First-principles data

1. S2 Sb2 Te1 (space group R3m): RPA@r2SCAN ΔE_f -0.24 eV/atom